Computed values

When an O atom (bonded to 2 In and 1 Ga; 2.53 Å from the defect) at an O vacancy holding one H (charge +1; as H on metal; the missing O was bonded to 2 In and 1 Ga; nearest metals Ga at 1.8 Å, In at 2.1 Å, In at 2.6 Å, In at 3.2 Å and In at 3.7 Å) in a-InGaZnO (In:Ga:Zn = 3:1:1) is calculated with LAK on r2SCAN geometries (remark: such values missed their lab check; a learned potential made the glass), the ¹⁷O quadrupole coupling C_Q (eQV_zz/h) is 4.18 MHz. When an O atom (bonded to 3 In and 1 Zn; to 2 In and 1 Zn without the defect; 3.34 Å from the defect) at an O vacancy holding two H (charge 0; as two H on metals; the missing O was bonded to 1 In and 3 Zn; nearest metals Zn at 1.8 Å, In at 1.8 Å, Zn at 2.2 Å, Zn at 2.7 Å and In at 3.2 Å) in amorphous ternary oxide containing indium and zinc in a mole ratio of 1 to 2 is calculated with r²SCAN (remark: such values missed their lab check; a learned potential made the glass), the ¹⁷O quadrupole coupling C_Q (eQV_zz/h) is 1.82 MHz and the asymmetry parameter η of the electric field gradient tensor is 0.61. We ran r²SCAN on an O atom (bonded to 1 In, 1 Ga and 2 Zn; 2.95 Å from the defect) at an O vacancy (charge 0; the missing O was bonded to 2 In and 1 Zn; nearest metals Zn at 1.3 Å, In at 2.1 Å, In at 2.2 Å, Ga at 2.9 Å and Ga at 3.0 Å) in a-InGaZnO (In:Ga:Zn = 2:1:3) (remark: such values missed their lab check; a learned potential made the glass) and found that its ¹⁷O quadrupole coupling C_Q (eQV_zz/h) is 2.00 MHz and its asymmetry parameter η of the electric field gradient tensor is 0.58. When an O atom (bonded to 1 In, 1 Ga and 1 Zn; 3.99 Å from the defect) at an O vacancy with one H 4.1 Å away (charge -1; as H on metal; the missing O was bonded to 2 Ga and 1 Zn; the metals nearest to the vacant site are In at 2.0 Å, In at 2.1 Å, In at 2.4 Å, Ga at 2.8 Å and Ga at 3.5 Å) in InGaZnO$_{4}$ in the amorphous phase is calculated with LAK on r2SCAN geometries (remark: such values missed their lab check; a learned potential made the glass; it may ionize in a larger cell; metals trap two of the electrons, and in HSE06 such forms are almost never as stable as charge +1), the ¹⁷O quadrupole coupling C_Q (eQV_zz/h) is 4.49 MHz. When an O atom (bonded to 1 Ga and 2 Zn; 3.97 Å from the defect) at interstitial H (charge +1; as a hydroxyl; nearest metals Zn at 2.4 Å, Zn at 2.5 Å, Zn at 2.5 Å, Ga at 3.0 Å and Zn at 3.0 Å) in amorphous Ga-Zn oxide (Ga:Zn = 1:1) is calculated with r²SCAN (remark: such values missed their lab check; a learned potential made the glass), the ¹⁷O quadrupole coupling C_Q (eQV_zz/h) is 4.68 MHz and the asymmetry parameter η of the electric field gradient tensor is 0.74. We ran LAK on r2SCAN geometries on an O atom (of a hydroxyl; neighbours In at 2.10 Å (which has 6 O), In at 2.26 Å (6 O), In at 2.32 Å (5 O); H at 0.975 Å; 0.98 Å from the defect) at two interstitial H from a split H2 (charge 0; as one H on metal and a hydroxyl; the metals nearest to either H are In at 1.9 Å, In at 2.0 Å, In at 2.5 Å, In at 2.6 Å and In at 2.7 Å) in a-InGaZnO (In:Ga:Zn = 10:1:1) (remark: such values missed their lab check; a learned potential made the glass) and found that its ¹⁷O quadrupole coupling C_Q (eQV_zz/h) is -5.78 MHz and its asymmetry parameter η of the electric field gradient tensor is 0.14. We ran LAK on r2SCAN geometries on an O atom (bonded to 2 In and 1 Ga; 3.11 Å from the defect) at an O vacancy holding one H (charge -1; as H on metal; the missing O was bonded to 1 In and 2 Ga; nearest metals In at 1.8 Å, Ga at 1.8 Å, Ga at 2.4 Å, Zn at 2.8 Å and In at 2.9 Å) in amorphous In-Ga-Zn oxide (In:Ga:Zn = 2:3:1) (remark: such values missed their lab check; a learned potential made the glass; metals trap two of the electrons, and in HSE06 such forms are almost never as stable as charge +1) and found that its ¹⁷O quadrupole coupling C_Q (eQV_zz/h) is 4.69 MHz. When an O atom (bonded to 4 In at 2.12 to 2.36 Å) in In$_{2}$O$_{3}$ in the amorphous phase (pristine, quenched model 6) is calculated with r2SCAN with semicore states (remark: such values missed their lab check; a learned potential made the glass), the ¹⁷O quadrupole coupling C_Q (eQV_zz/h) is 1.67 MHz. When an O atom (bonded to 4 In; 2.75 Å from the defect) at an O vacancy with one H 2.3 Å away (charge -1; as H on metal; the missing O was bonded to 3 In; the metals nearest to the vacant site are In at 1.3 Å, In at 2.0 Å, In at 2.5 Å, In at 3.7 Å and In at 3.8 Å) in amorphous ternary oxide containing indium and gallium in a mole ratio of 3 to 1 is calculated with HSE06 on r2SCAN geometries (remark: such values missed their lab check; a learned potential made the glass; the structure isn't a minimum in HSE06; it may ionize in a larger cell; metals trap two of the electrons, and in HSE06 such forms are almost never as stable as charge +1), the ¹⁷O quadrupole coupling C_Q (eQV_zz/h) is -1.41 MHz. When an O atom (bonded to 2 Ga and 1 Zn; 3.21 Å from the defect) at an O vacancy (charge +2; the missing O was bonded to 3 Ga; nearest metals Ga at 1.7 Å, Ga at 2.4 Å, Ga at 2.7 Å, Ga at 2.9 Å and Ga at 3.2 Å) in amorphous ternary oxide containing gallium and zinc in a mole ratio of 5 to 1 is calculated with HSE06 on r2SCAN geometries (remark: such values missed their lab check; a learned potential made the glass), the ¹⁷O quadrupole coupling C_Q (eQV_zz/h) is 6.13 MHz. We ran HSE06 on r2SCAN geometries on an O atom (bonded to 4 Zn; 2.91 Å from the defect) at an O vacancy holding two H (charge 0; as two H on metals; the missing O was bonded to 1 Ga and 3 Zn; nearest metals Ga at 1.6 Å, Zn at 2.1 Å, Zn at 2.2 Å, Zn at 2.7 Å and Zn at 3.4 Å) in a-InGaZnO (In:Ga:Zn = 1:3:6) (remark: such values missed their lab check; a learned potential made the glass) and found that its ¹⁷O quadrupole coupling C_Q (eQV_zz/h) is -1.33 MHz. When an O atom (bonded to 1 In and 2 Ga at 1.82 to 2.32 Å) in amorphous In-Ga-Zn oxide (In:Ga:Zn = 1:2:1) (defect-free, quenched sample 7) is calculated with LAK on r2SCAN geometries (remark: such values missed their lab check; a learned potential made the glass), the ¹⁷O quadrupole coupling C_Q (eQV_zz/h) is 5.30 MHz. When an O atom (bonded to 2 Ga and 1 Zn; 3.22 Å from the defect) at an O vacancy (charge 0; the missing O was bonded to 2 In, 1 Ga and 1 Zn; nearest metals In at 1.7 Å, Ga at 1.8 Å, Zn at 2.2 Å, In at 2.4 Å and In at 3.4 Å) in a-InGaZnO (In:Ga:Zn = 3:2:1) is calculated with r²SCAN (remark: such values missed their lab check; a learned potential made the glass), the ¹⁷O quadrupole coupling C_Q (eQV_zz/h) is 4.68 MHz and the asymmetry parameter η of the electric field gradient tensor is 0.30. We ran r2SCAN with semicore states on an O atom (bonded to 2 Ga and 1 Zn at 1.83 to 1.91 Å) in amorphous Ga-Zn oxide (Ga:Zn = 2:1) (defect-free, quenched sample 8) (remark: such values missed their lab check; a learned potential made the glass) and found that its ¹⁷O quadrupole coupling C_Q (eQV_zz/h) is 5.42 MHz. When an O atom (bonded to 3 Ga at 1.81 to 1.99 Å) in amorphous ternary oxide containing indium and gallium in a mole ratio of 1 to 5 (pristine, quenched model 4) is calculated with LAK on r2SCAN geometries (remark: such values missed their lab check; a learned potential made the glass; the sign means little, as η is near 1), the ¹⁷O quadrupole coupling C_Q (eQV_zz/h) is 5.13 MHz. When an O atom (bonded to 1 Ga and 3 Zn; 2.82 Å from the defect) at an O vacancy (charge 0; the missing O was bonded to 2 Ga and 1 Zn; nearest metals Ga at 1.5 Å, Ga at 1.5 Å, Zn at 2.1 Å, Zn at 3.0 Å and Zn at 3.4 Å) in amorphous ternary oxide containing gallium and zinc in a mole ratio of 1 to 5 is calculated with HSE06 on r2SCAN geometries (remark: such values missed their lab check; a learned potential made the glass), the ¹⁷O quadrupole coupling C_Q (eQV_zz/h) is -3.30 MHz.